First-principles data

At the r²SCAN+rVV10 level, GdBiTe3 [R-3m] shows a density of 7.04 g/cc, an energy relative to competing phases of 45 meV atom⁻¹ and a cohesive energy (E_coh) of 3.78 eV/atom.

At the r²SCAN+rVV10 level, tetragonal Ba2MgTi3O9 [#123] shows a density of 5.38 g/cc, an energy relative to competing phases of 172 meV atom⁻¹ and a cohesive energy (E_coh) of 6.35 eV/atom.

According to r²SCAN+rVV10, rhombohedral CrTi3Se8 [#166] has a density of 5.16 g/cc, an energy relative to competing phases of 20 meV atom⁻¹, a cohesive energy (E_coh) of 4.47 eV/atom and a N(E_F) of 0.32 per eV per atom.

At the r²SCAN+rVV10 level, Hg3Cd8OsSe12 [P1] (no spin) shows a density of 6.53 g/cc, a cohesive energy (E_coh) of 2.65 eV/atom and a N(E_F) of 0.045 per eV per atom.

At the r2SCAN level, orthorhombic K2SnBi [#57] shows a density of 4.51 g/cc, an energy relative to competing phases of -15 meV atom⁻¹, a cohesive energy (E_coh) of 2.26 eV/atom and a N(E_F) of 0.18 per eV per atom.

At the r2SCAN level, orthorhombic LuVO4 [#63] shows a density of 5.61 g/cc, an energy relative to competing phases of 77 meV atom⁻¹ and a cohesive energy (E_coh) of 6.56 eV/atom. As measured, LuVO4 (zircon-type, I41/amd) has a density of 6.266 g/cm³ (single crystal, 296 K, X-ray density, single-crystal X-ray diffraction).

At the r²SCANh level, Mg32GeC15 [Im-3m] shows a density of 2.60 g/cc and an energy relative to competing phases of 188 meV atom⁻¹.

According to r2SCAN, triclinic Zr20Si16C [#1] (spin polarization neglected) has a density of 5.64 g/cc, a cohesive energy (E_coh) of 6.22 eV/atom and a N(E_F) of 0.378 per eV per atom.

According to r2SCAN, triclinic Zn15Hf16WO48 [#1] has a density of 8.45 g/cc, an energy relative to competing phases of 112 meV atom⁻¹ and a cohesive energy (E_coh) of 6.18 eV/atom.

According to r2SCAN, rhombohedral ZrCo4Ga3 [#166] has a density of 8.67 g/cc, an energy relative to competing phases of 48 meV atom⁻¹, a cohesive energy (E_coh) of 4.41 eV/atom and a N(E_F) of 0.27 per eV per atom.

At the r²SCAN+U level, triclinic Cu3ZnV4O14 [#1] shows a density of 3.88 g/cc and an energy relative to competing phases of 2 meV atom⁻¹.

At the r2SCAN level, tetragonal LiSc3Ru2 [#123] shows a density of 5.07 g/cc, an energy relative to competing phases of 18 meV atom⁻¹, a cohesive energy (E_coh) of 4.83 eV/atom and a N(E_F) of 0.48 per eV per atom.